1. rhombohedral CdZnIn4O8 (R3m): AM05 cell volume per atom 13.5 Å3/atom
2. tetragonal Ta2Pd3Ru3Si4 (I4/mmm): HISS cell volume per atom 13.7 Å3/atom